Computed values

Calculations on a complex of Zn incorporated on the Al sublattice and an O vacancy in alpha-aluminium oxide in R-3c, No. 167 (charge +2, spin 1/2, about C1 symmetry, nucleus: Al with 6 O at 1.84 to 2.00 Å, 1.87 Å from the atom with the most spin) with DD-PBE0 on HSE06 geometries yield a quadrupole coupling eQVzz/h of ²⁷Al of 2.34 MHz and a net spin on the atom (in its Voronoi cell) of -0.004 electrons.
Calculations on a complex of Si incorporated on the Al sublattice and Y incorporated on the Al sublattice in aluminum nitride (charge 0, spin 1/2, about C1 symmetry, nucleus: Al with 4 N at 1.88 to 1.90 Å, 3.12 Å from the atom with the most spin) with r2SCAN on HSE06 geometries yield a quadrupole coupling eQVzz/h of ²⁷Al of -2.23 MHz and a net spin on the atom (in its Voronoi cell) of 0.018 electrons.